Calculated properties

substitutional Al_Zr defect in an o-Hf0.5Zr0.5O2 stack with TiN(111) contacts on both sides and 5.6×10¹⁴ cm⁻² of additional O, in Hf0.5Zr0.5O2 (orthorhombic), d = 3.1 Å from the electrode surface plane at interface 2, site coordinated to 6 O, 6.3×10¹³ defects per cm² by PBEsol (remark: one site in one model; the oxide holds a little charge at the Fermi level; only its sign was checked against measurements) => ΔΦe, positive for increasing effective work function 0.09 eV
Al_Mo in Mo(110)/a-SiO2/Mo(110) (O excess of 1.8 nm⁻²), topmost electrode plane facing the oxide at interface 1, 6 Mo + 2 O ligands, Ns = 8.9×10¹³ cm⁻² by r2SCAN (remark: one site in one model; includes a wider rearrangement of the stack; only its sign was checked against measurements) => ΔΦe, positive for increasing effective work function -0.01 eV
Si_Hf substitutional defect in the TiN(001)/m-HfO2(010)/TiN(001) heterostructure with 7.5 O/nm² in excess, in m-HfO2, 3.4 Å from the outermost atomic plane of the electrode at interface 1, coordinated by 7 O, 9.4×10¹³ cm⁻² by PBEsol (remark: one site in one model; the defect moves or rebonds away from this site; includes a wider rearrangement of the stack; another form of the defect shifts it differently; only its sign was checked against measurements) => ΔΦe, positive for increasing effective work function -0.13 eV
an O vacancy in a stack of monoclinic ZrO2(010) between TiN(001) electrodes, 2.0 Å from the electrode's outer plane at interface 2, at a site bonded to 1 Ti + 2 Zr, 9.2×10¹³ per cm² by LAK (remark: one site in one model; includes a wider rearrangement of the stack; only its sign was checked against measurements) => ΔΦe, positive for increasing effective work function 0.12 eV
interstitial N in a stack of orthorhombic Hf0.5Zr0.5O2 between W(001) electrodes, 1.5 Å from the electrode's outer plane at interface 1, 7.5×10¹³ per cm² by LAK (remark: one site in one model; another form of the defect shifts it differently; only its sign was checked against measurements) => ΔΦe, positive for increasing effective work function -0.10 eV
H on O's site in a stack of amorphous HfO2 between TaN(001) electrodes, 1.7 Å from the electrode's outer plane at interface 1, at a site bonded to 3 Hf + 1 Ta, 8.0×10¹³ per cm² by LAK (remark: one site in one model; only its sign was checked against measurements) => ΔΦe, positive for increasing effective work function -0.17 eV
interstitial O in a stack of amorphous SiO2 between TiN(001) electrodes with 1.7 more O per nm², 2.0 Å from the electrode's outer plane at interface 1, 8.6×10¹³ per cm² by HSE06 (remark: one site in one model; only its sign was checked against measurements) => ΔΦe, positive for increasing effective work function 0.40 eV
interstitial F in a stack of amorphous Al2O3 between TaN(001) electrodes with 4.8 more O per nm², 2.0 Å from the electrode's outer plane at interface 1, 8.0×10¹³ per cm² by LAK (remark: one site in one model; another form of the defect shifts it differently; only its sign was checked against measurements) => ΔΦe, positive for increasing effective work function 0.12 eV
C vacancy in a stack of monoclinic HfO2(001) between Ti3AlC(001) electrodes, 6-fold Ti-coordinated site in the electrode, 2.0 Å from interface 1, 7.5×10¹³ cm⁻² by PBEsol (remark: one site in one model; the oxide holds a little charge at the Fermi level; only its sign was checked against measurements) => ΔΦe, positive for increasing effective work function 0.01 eV
Cl replacing O in the Pt(111)/m-HfO2(010)/Pt(111) MIM stack, 2.1 Å from the outermost atomic plane of the electrode at interface 1, coordinated by 2 Hf and 1 Pt, 9.4×10¹³ cm⁻² by LAK (remark: one site in one model; run without spin; only its sign was checked against measurements) => ΔΦe, positive for increasing effective work function -0.24 eV
O interstitial in a metal–insulator–metal stack of amorphous HfO2 with Ru(0001) electrodes, separation of 1.5 Å from the electrode's top atomic plane facing interface 2, areal concentration 10.5×10¹³ cm⁻² by HSE06 (remark: one site in one model; run without spin; only its sign was checked against measurements) => ΔΦe, positive for increasing effective work function 0.06 eV
La on Hf's site in a stack of amorphous HfO2 and amorphous SiO2 between TiN(001) electrodes with 1.7 more O per nm², distance 2.9 Å to the electrode's outermost atomic plane, interface 1 with amorphous HfO2, bonds to 1 N + 6 O, 8.6×10¹³ cm⁻² by LAK (remark: one site in one model; includes a wider rearrangement of the stack; only its sign was checked against measurements) => ΔΦe, positive for increasing effective work function -0.07 eV
Al in place of Si in the a-SiO2 stack between TaN(001) electrodes, with an added 4.0 O/nm², 2.4 Å off the electrode's outermost plane at interface 1, site: 4 O, 8.0×10¹³ per cm² by HSE06 (remark: one site in one model; the defect moves or rebonds away from this site; includes another atom's leaving its site; only its sign was checked against measurements) => ΔΦe, positive for increasing effective work function 0.39 eV
N replacing O in the TiN(001) / a-Ta2O5 / TiN(001) stack, 2.1 Å from the outermost atomic plane of the electrode at interface 1, coordinated by 2 Ta and 1 Ti, 8.6×10¹³ cm⁻² by HSE06 (remark: one site in one model; only its sign was checked against measurements) => ΔΦe, positive for increasing effective work function 0.05 eV
N on O's site in a stack of monoclinic HfO2(010) between Mo(110) electrodes with 5.6 more O per nm², 1.7 Å from the electrode's outer plane at interface 1, at a site bonded to 2 Hf + 1 Mo, 9.4×10¹³ per cm² by r2SCAN (remark: one site in one model; only its sign was checked against measurements) => ΔΦe, positive for increasing effective work function 0.05 eV
an O vacancy in a stack of amorphous HfO2 between W(110) electrodes with 6.2 more O per nm², 3.6 Å from the electrode's outer plane at interface 2, in the amorphous HfO2, at a site bonded to 4 Hf, 8.8×10¹³ per cm² by HSE06 (remark: one site in one model; only its sign was checked against measurements) => ΔΦe, positive for increasing effective work function 0.01 eV
an O vacancy in a stack of amorphous SiO2 between Ru(0001) electrodes with 1.1 more O per nm², 2.0 Å from the electrode's outer plane at interface 1, at a site bonded to 1 Ru + 1 Si, 10.5×10¹³ per cm² by HSE06 (remark: one site in one model; run without spin; only its sign was checked against measurements) => ΔΦe, positive for increasing effective work function 0.09 eV
interstitial H in the stack Mo(110)/amorphous Al2O3/Mo(110), with 6.2 additional O/nm², in the electrode, 3.3 Å from interface 1, 8.9×10¹³ cm⁻² by r2SCAN (remark: one site in one model; only its sign was checked against measurements) => ΔΦe, positive for increasing effective work function -0.03 eV